When alpha-CaF2 (biaxial ε_∥ = -1.5%, (001) plane) is calculated with TPSS, the hole effective mass (harmonic mean over directions) is 1.898 m_e.
When Cu2O [Pn-3m] (biaxial ε_∥ = +0.5%, (001) plane) is calculated with GGA-PBEsol, the hole effective mass (harmonic mean over directions) is 0.348 m_e, the energy relative to the unstrained structure is 0.083 meV per atom and the mean in-plane stress (negative in compression) is 0.216 GPa. As measured, unstrained Cu2O (Pn-3m) has a hole mass of 0.58 m_e (cyclotron resonance).
When zinc-blende CdTe [F-43m] (at 1 GPa) is calculated with r²SCAN, the hole effective mass (harmonic mean over directions) is 0.211 m_e. In experiments on CdTe (F-43m) at ambient pressure, the hole mass is 0.63 m_e.
When cubic Rb2S (+2.25% axial strain along [001] at fixed cross-section) is calculated with PW91 (remark: doubtful), the hole effective mass (harmonic mean over directions) is 2.781 m_e.
We ran GGA-PBEsol on β-SiC (+2% [110] uniaxial strain) and found that its hole effective mass (harmonic mean over directions) is 0.489 m_e, its energy relative to the unstrained structure is 5.315 meV per atom and its uniaxial stress (tension positive) is 8.619 GPa. In the lab, unstrained SiC (3C, F-43m) shows a hole mass of 0.45 m_e.
When zinc-blende ZnSe [F-43m] (+1.5% biaxial strain in the (001) plane, other dimensions held) is calculated with r2SCAN+D3(BJ), the hole effective mass (harmonic mean over directions) is 0.275 m_e, the energy relative to the unstrained structure is 4.719 meV per atom and the mean in-plane stress (negative in compression) is 2.079 GPa. Experiment gives unstrained ZnSe (zincblende, F-43m) a hole mass of 0.6 m_e.
We ran GGA-PBE on c-BN (under biaxial strain of -3% in the (110) plane, other dimensions fixed) and found that its hole effective mass (harmonic mean over directions) is 0.523 m_e, its energy relative to the unstrained structure is 36.23 meV per atom and its mean in-plane stress (negative in compression) is -34.56 GPa.
When O3-CoNaO2 (under biaxial strain of +1% in the (0001) plane, other dimensions fixed) is calculated with LDA (VWN) (remark: doubtful), the hole effective mass (harmonic mean over directions) is 3.659 m_e.
When Al4P3As [P-4m2] is calculated with r²SCAN, the hole effective mass (harmonic mean over directions) is 0.364 m_e.
When periclase (MgO) is calculated with WC, the hole effective mass (harmonic mean over directions) is 0.848 m_e.
When zinc-blende InP (+2.4% axial strain along [111] at fixed cross-section) is calculated with PBE+D3(BJ), the hole effective mass (harmonic mean over directions) is 0.100 m_e. Experiment gives unstrained InP (F-43m) a hole mass of 0.4 m_e (averaged).
We ran r²SCAN on scheelite-type MoBaO4 [I41/a] (at 12 GPa) (remark: doubtful) and found that its hole effective mass (harmonic mean over directions) is 2.564 m_e.